First-principles data

compound, space group, system, functional, quadrupole coupling eQVzz/h of ⁶⁹Ga [MHz], net spin on the atom (in its Voronoi cell) [electrons]
wurtzite GaN, P63mc, "Os on Ga's site, charge +2, spin 1/2, about Cs symmetry, nucleus: Ga with 4 N at 1.93 to 2.03 Å, 3.27 Å from the atom with the most spin, mean of 2 alike", r2SCAN on HSE06 geometries, 24.0, 0.007